DFT-r2SCAN gives interstitial C at the asymmetric 86° grain boundary (8 -9 1 5)/(4 -3 -1 -15) in hcp Ru (site ranked 80 of 84 from the most stable by a learned potential, 0.97 solute atoms per nm²) a shortest C–Ru interatomic distance of 1.83 Å, a q_Bader(C solute) of -0.75 e and a Voronoi volume of the carbon solute atom of 9.3 Å3.